Calculated properties

Crystal  Symmetry  System  Method  Result
Ba2CuO2F2  I4/mmm  +3.6% shear strain between [110] and [001]  r²SCAN+D3(BJ)  density of states N(E) averaged over approximately E$_F$ ± 0.2 eV 0.105 states/eV per atom; energy relative to the unstrained structure 1.661 meV atom⁻¹; shear stress τ 0.937 GPa
Mo$_3$B$_4$  #71  constrained to the Ta$_3$B$_4$ lattice  DFT-PBEsol  density of states N(E) averaged over approximately E$_F$ ± 0.2 eV 0.505 states/eV per atom